Compound  Space group  Method  Remark  ΔHf [eV atom⁻¹]
Mg2CdC3N6  No. 12  WC  doubtful: it includes the strain energy of another functional's geometry  -0.48
V2CrCo6Al3  No. 71  PBEsol  -  -0.37
BaGa5  No. 191  OFR2  -  -0.28
MoRuHg  I4mm  OFR2  -  0.27
In4N2PSb  No. 156  SCAN  doubtful: it includes the strain energy of another functional's geometry  0.09
ordered ZnGe0.5Si0.5As2  No. 121  PET-OMat-S (machine-learned potential)  -  -0.15
ordered GaTe0.5S0.5  No. 160  rev-vdW-DF2  -  -0.47
MgCd2PClI2  No. 6  MACE-MPA-0 (machine-learned potential)  -  -0.82
TaTiCo6  No. 123  PBEsol  -  -0.28
Sc3SiN  P4/mbm  HSE06  -  -1.21
HfMoSi2C4  No. 156  r2SCAN-L  -  0.01
Ca3Mg3Ag5Au  Cm  r2SCAN  -  -0.31
K5H4F  R-3m  AM05  doubtful: it includes the strain energy of another functional's geometry  -0.66
Y4ZrNbZn6  No. 12  vdW-DF-cx  -  -0.17
Al4Si  No. 87  r2SCAN  -  0.11
HfV2C  No. 65  LAK  doubtful: it includes the strain energy of another functional's geometry  -0.41
MnNi5  No. 65  r2SCAN  -  -0.13
HfNbV2C4  No. 25  r2SCAN+SOC  -  -0.67
Ta5VPd4  No. 65  PBEsol  doubtful: it relaxed to a cell whose proportions differ from the given one's by over 8%  -0.29
HfPtSi  No. 216  r2SCAN  -  -1.13
Ti3Cu4Si2  No. 189  PBEsol  -  -0.47
TaCoIr2  No. 119  rMS-RPBEl  -  -0.40
Cs3Au2I  No. 71  r2SCAN  -  -0.83
Ag3TaSe2Te2  No. 35  PET-MAD-S 1.6 (machine-learned potential)  -  -0.37
BaRuZnGe2  I-4m2  r2SCAN  -  -0.37
Li2Cu  P4/mmm  MACE-MPA-0 (machine-learned potential)  -  0.00
MgHgTe2  Cm  PBEsol  -  -0.47
In4NAs2Sb  No. 82  LAK  doubtful: it includes the strain energy of another functional's geometry  -0.20
Ti2TaN3  No. 71  r2SCAN+D3(BJ)-ATM  -  -1.72
ZrAl2Si  No. 119  OFR2  -  -0.46
Ti2NbW3N6  R3  vdW-DF-cx  doubtful: it includes the strain energy of another functional's geometry  -1.04
ScTi3  No. 63  r2SCAN  -  0.05